Calculated properties

An added Rh atom in TaN (space group P-62m) (having taken the site of one N, which it pushed off) was studied in DFT (r2SCAN), where its QTAIM atomic charge q(Rh) equals -0.98 e, its local magnetic moment on Rh equals 0 μB, its defect relaxation volume equals 19.8 Å³, its nearest Rh–N separation equals 2.12 Å and its nearest Rh–Ta separation equals 2.30 Å.

Within DFT (r2SCAN), an extra Rh atom in amorphous Si2N2O (charge +2, mean over cells' lowest sites) (remark: a learned potential made the glass; the guest binds to a flaw of the glass in some cells) is found to have a Bader effective charge of Rh, positive for electron loss of 0.86 e and a total magnetization of 1 μB.

Within DFT (r2SCAN), Rh on Ir's site in IrSi (space group Pnma) is found to have a QTAIM atomic charge q(Rh) of -0.76 e, a local magnetic moment on Rh of 0 μB, a defect relaxation volume of -0.7 Å³, a nearest Rh–Si separation of 2.40 Å and a nearest Rh–Ir separation of 2.82 Å.

Within DFT (r2SCAN), an added Rh atom in a-GeS₂ (+1 charge state, average over supercells) (remark: a learned potential made the glass; the guest binds to a flaw of the glass in some cells) is found to have a Q_Bader(Rh) at the initial minimum of the migration path of 0.17 e, a net magnetic moment (spin) before the hop of 0.0 μB, a d_min(Rh–X), X = any atom, migration initial state of 2.34 Å and a distortion energy of the amorphous matrix in the initial state of migration of 2.51 eV.

an added Rh atom in a-Nb₂O₅ (+3 charge state, average over supercells) was studied in DFT (r2SCAN) (remark: a learned potential made the glass), where its Q_Bader(Rh) at the initial minimum of the migration path equals 1.42 e, its net magnetic moment (spin) before the hop equals 0.0 μB, its d_min(Rh–X), X = any atom, migration initial state equals 1.92 Å and its distortion energy of the amorphous matrix in the initial state of migration equals 4.17 eV.

Within r2SCAN on r2SCAN+rVV10 geometries, a surface Rh atom (bonded to 9 Rh, and to Si of the adsorbate; 0.1 Å above the adsorbate-free surface's top heavy atom) beside the adsorbed product of the step SiCl4 → SiCl3* + Cl* on uncovered (111) face of rhodium (surface coverage 1.01 nm⁻²) (remark: the product may have lower forms) is found to have a ground-state QTAIM charge of Rh of -0.51 e and a Bader charge on core-ionised Rh, counting the hole's positive charge of -0.54 e.

Within DFT (r2SCAN), Rh on Nb's site in NbSi2 (space group P6222) is found to have a QTAIM atomic charge q(Rh) of -0.67 e, a local magnetic moment on Rh of 0 μB, a defect relaxation volume of -4.7 Å³, a nearest Rh–Si separation of 2.59 Å and a nearest Rh–Nb separation of 3.25 Å.